With r2SCAN meta-GGA, we obtain for Zn₄PdHf [P6/mmm, No. 191] a real part of the dielectric constant at a wavelength of 633 nm of -1.5 and an Im(ε) at 633 nm of 16. Calculations on Sr2IrAl2 [R-3m] with r2SCAN meta-GGA yield a real part of the dielectric constant at a wavelength of 633 nm of -5.8 and an Im(ε) at 633 nm of 8.6. Calculations on o-RuZrP with r2SCAN meta-GGA yield a real part of the dielectric constant at a wavelength of 633 nm of 6.8 and an Im(ε) at 633 nm of 27. Calculations on Co₆FeTi [P4/mmm, No. 123] with r2SCAN meta-GGA yield a real part of the dielectric constant at a wavelength of 633 nm of -3.6 and an Im(ε) at 633 nm of 33.